Calculated properties

r2SCAN run on ordered Ta0.875Nb0.125C (P2/m) finished: lattice parameter a = 5.468 angstrom, b-axis lattice constant = 3.156 angstrom, unit cell dimension c = 10.47 angstrom
r2SCAN run on Y2Rh3Ge (R-3m), Ga substituting for Ge, 1 in 4 finished: lattice parameter a = 5.575 angstrom, unit cell dimension c = 11.82 angstrom, average distance from the dopant site to its 6 nearest neighbors = 2.555 angstrom, per-atom volume change ΔV/V_0 = 0.127 %